First-principles data

crystal & space group & case & theory & remark & result \\
\hline
In2Sc3N5 & C2/m & - & HSE06 hybrid DFT & - & density 6.122 g/cm3; average nearest-neighbor distance ⟨dNN⟩ 2.243 Å; cell parameter a 10.67 Å; length of lattice vector b 3.223 Å; c 7.847 Å; cell angle beta (conventional cell) 119.1 deg \\
Ca2Au3Si & R-3m & - & r2SCAN meta-GGA & - & c-axis resistivity scaling figure of merit (ρ0λ) 11.64 10⁻¹⁶ Ω m² \\
CdHgMn₂Te₄ & #156 & - & DFT (PBEsol) & not the ground state & DOS within ~0.2 eV of EF 0.173 states/eV per atom; spin polarization near EF -70.14 %; largest local magnetic moment (spin contribution) 4.422 Bohr magnetons \\
VRuCo2 & P4/mmm & - & MACE-MPA-0 (machine-learned potential) & - & formation enthalpy -0.15 eV atom⁻¹ \\
GeV₅ & #65 & under an applied pressure of 5 GPa & DFT (PBEsol) & - & DOS within ~0.2 eV of EF 0.888 states/eV per atom \\
FeRh & Pmma & - & RPA@PBEsol & not the ground state; doubtful: it includes the strain energy of another functional's geometry & formation enthalpy 0.04 eV atom⁻¹ \\
AgPSr & #187 & constrained to the SrPdP lattice & LDA+SOC & - & DOS within ~0.2 eV of EF 0.345 states/eV per atom; mean Fermi velocity ⟨vF⟩ 4.093 10⁵ m/s \\
AuBaNaSe₂ & #13 & - & DFT (PBEsol) & - & average electron effective mass 0.47 mₑ \\
Hf₄O & #221 & - & rev-vdW-DF2 & - & VRH Poisson's ratio 0.260; vL (polycrystal) 4.377 km s⁻¹; vt (polycrystal) 2.492 km s⁻¹; Debye temperature from elastic wave velocities 315.5 K \\
FeNi₂Pt & #123 & - & EAM (force field) & - & G_Hill 57.03 GPa; Hill-averaged Young's modulus 155.7 GPa; elastic tensor component C11 231.8 GPa; elastic tensor component C12 175.5 GPa; elastic tensor component C13 174.4 GPa; elastic tensor component C33 216.1 GPa \\
Al₃As₃Ga₄Sb₄ & #160 & - & DFT (PBEsol) & - & volume per atom 26.1 Å³ per atom \\
Co₃V₂ & #139 & under an applied pressure of 4 GPa & SevenNet-l3i5 (machine-learned potential) & without LO-TO splitting & highest phonon wavenumber at q = 0 (without LO–TO splitting) 306 1/cm \\
MgPt₂ScY & #22 & - & HSE12s & - & volume per atom 20.8 Å³ per atom \\
Co₂ReTi₃ & #123 & - & DFT (PBEsol) & - & elastic tensor component C33 356.4 GPa; elastic tensor component C44 60.02 GPa; VRH Poisson's ratio 0.335; vL (polycrystal) 5.791 km s⁻¹; vt (polycrystal) 2.884 km s⁻¹; Debye temperature from elastic wave velocities 405.6 K \\
Al₃La₂Pt & #166 & under an applied pressure of 2 GPa & r2SCAN meta-GGA & - & calculated Eg 0.00 eV \\
AsAuBaSr & #216 & - & DFT-LDA & - & min. optical phonon freq. at Γ (imag. as negative) 63.04 1/cm \\
Ge₂HfO₈Zr & #82 & - & r2SCAN meta-GGA & - & volume per atom 10.4 Å³ per atom \\
AlBa₄InLa₂O₂ & #139 & - & HISS & - & volume per atom 30.3 Å³ per atom \\
PdPt₃Se₄ & #12 & - & rev-vdW-DF2 & doubtful: it includes the strain energy of another functional's geometry & formation enthalpy -0.07 eV atom⁻¹ \\
MgSe₂Zn & #166 & ε_biax = -3.6% in the (101̄0) plane, all other strains zero & SCAN+rVV10 & - & ΔE vs. the undeformed cell 31.94 meV/atom; average in-plane stress (tensile positive) -7.843 GPa \\
AgGe₃Sr & #107 & - & optB88-vdW & - & calculated Eg 0.00 eV \\
Cd2ZnS3 & P3m1 & - & r2SCAN meta-GGA & - & min. optical phonon freq. at Γ (imag. as negative) 37.36 1/cm; directionally averaged lattice thermal conductivity κL at room temperature 8.213 W/mK; lattice thermal conductivity perpendicular to the c axis at room temperature 8.088 W/mK; lattice thermal conductivity parallel to c (300 K) 8.463 W/mK; average lattice thermal conductivity of the isotopically pure crystal at room temperature 8.537 W/mK \\
Pb₅S₄Se₂Sn & #164 & - & DFT (PBEsol) & - & volume per atom 26.2 Å³ per atom \\
Cu₂LaPt₂ & #123 & - & MACE-MPA-0 (machine-learned potential) & - & formation enthalpy -0.61 eV atom⁻¹ \\
HgMg₃S₄ & #65 & - & r²SCANh+SOC & - & volume per atom 18.5 Å³ per atom \\
Ge₅SiSn₄ & #8 & - & DFT-LDA & doubtful: it includes the strain energy of another functional's geometry & energy relative to the composition-weighted average of Sn₂Si₃ and Sn₂Ge₃ in their C2/m forms 4.785 meV/atom \\
AgAlNiTi & #216 & - & DFT (PBEsol) & - & DOS within ~0.2 eV of EF 0.555 states/eV per atom; mean Fermi velocity ⟨vF⟩ 3.235 10⁵ m/s; G_Hill 39.39 GPa; Hill-averaged Young's modulus 108.8 GPa; elastic tensor component C11 172.2 GPa; elastic tensor component C12 143.5 GPa \\
BaCd₂LaSn₂ & #164 & - & MACE-MPA-0 (machine-learned potential) & - & formation enthalpy -0.56 eV atom⁻¹ \\
Ca₂CdO₃ & #71 & - & vdW-DF-cx & - & calculated Eg 2.13 eV \\
HfS₂Te₂Zr & #8 & ε_biax = +1% in the (100) plane & DFT-LDA & - & DOS within ~0.2 eV of EF 0.117 states/eV per atom \\
Ac₂Lu₂S₅Te & #38 & - & HSE06 hybrid DFT & - & energy relative to the composition-weighted average of AcLuS₃ and AcLuTe₃ in their Cmcm forms 61.45 meV/atom \\
HgMg₃Te₄ & #6 & - & HSE06 hybrid DFT & - & calculated minimum direct band gap 1.863 eV \\